Computed values

α-cristobalite SiO₂(101) with a single-silanol density of 4.9 nm⁻², band of the C-H stretch of CH bonded to two C and Hf (5 modes per cell) at the reacting site after the step O-Hf(C5H5)(NMe2)(OH)* + H2O → O-Hf(C5H5)(OH)2* + HNMe2 (earlier: HfCp(NMe2)3 binds at O-H and loses NMe2 as HNMe2, then H2O replaces the grafted group's NMe2 with OH, releasing HNMe2), slab model with a cell area of 1.6 nm²
functional: r2SCAN+rVV10
remark: such values missed their lab check in r2SCAN+rVV10; the product may have lower forms
min. harmonic freq. in the band: 3196 cm-1
harmonic wave number of the uppermost mode in the band: 3228 cm-1